First-principles data

Zn diffusion along the Σ9 (221)[1-10] STGB in fcc Cu by RPBE (remark: the same calculation in r2SCAN missed its lab check) -> Q ∥ [1-10] (incl. any defect formation) 0.78 eV, Q ∥ [11-4] (incl. any defect formation) 0.81 eV, change in diffusion activation energy from bulk to boundary (direction of lowest activation energy) -0.86 eV, lowest grain-boundary diffusion activation energy relative to bulk, including the segregation energy -0.91 eV
host-atom diffusion in bulk Rh by r²SCAN (remark: this method missed its lab check) -> activation energy of diffusion, E_a, with any defect formation energy included 3.70 eV